{"formula": "GaAl3N2P2", "sg": "P3m1", "case": "(11-20) surface, 7.0 Å film", "xc": "DFT-PBEsol", "VBM depth below vacuum [eV]": 5.35}